We ran DFT-HSE06 on the (10-10) surface of Os2B3 [P63/mmc] (5.1 Å film) (remark: doubtful) and found that its density of states N(E) averaged over approximately EF ± 0.2 eV is 0.277 states/eV per atom.

When InSb3S2Te4 [P1, triclinic] is calculated with rVV10, the calculated minimum direct band gap is 0.604 eV.

When gold incorporated on the iridium sublattice in L12 TaIr3 (substitution level 1/24) is calculated with DFT-PBEsol, the unit cell dimension a is 3.890 Å, the ⟨dNN⟩ (dopant site, 12-fold coordination) is 2.782 Å and the atomic volume change ΔΩ/Ω0 is 0.541 %.

When a (110)-oriented film of MgScRhPd (≈11 Å thick, Mg → Li substitution at the outermost Mg sites) is calculated with DFT-PBEsol, the density of states N(E) averaged over approximately EF ± 0.2 eV is 0.460 states/eV per atom.

We ran r²SCAN+SOC on a neutral P vacancy (site 1 of 3) in Ga8P7As [R3] (32-atom cell, from the pure elements) (remark: doubtful: it includes the strain energy of another functional's geometry) and found that its defect formation energy is 2.72 eV.

We ran MACE-MPA-0 (machine-learned potential) on MgAl2GeO6 [C2/c, monoclinic] and found that its lowest zone-center optical phonon frequency (negative if imaginary) is 69.22 cm⁻¹.

When a neutral antimony-on-aluminum antisite in InAlBSb3 [Imm2, orthorhombic] (cell size N_atoms = 30) is calculated with DFT (LDA), the density of states N(E) averaged over approximately EF ± 0.4 eV is 0.230 states/eV per atom.

We ran MS0 on ZrNH [P4/nmm, tetragonal] and found that its median optical transition energy E_med is 5.747 eV.

When nitrogen incorporated on the sulfur sublattice (next to 1 Ca and 5 Sr) in ordered Sr0.75Ca0.25S [Cmmm, orthorhombic] (substitution level 1/16) is calculated with DFT-r2SCAN, the total spin moment ms of the cell is 1 μB.

When phosphorus incorporated on the oxygen sublattice (site 2 of 2) in Ba2Ir3O9 [I23, cubic] (substitution level 1/18) is calculated with DFT-r2SCAN, the density of states N(E) averaged over approximately EF ± 0.4 eV is 0.471 states/eV per atom.

When MoMn2Al(110) surface [P4/mmm, tetragonal] (film thickness 8.3 Å) is calculated with DFT-r2SCAN (remark: doubtful), the E_vac − EF is 4.59 eV.

We ran DFT-PBEsol on Ba3Al2O6 [I4/mmm] and found that its calculated bandgap energy is 1.59 eV.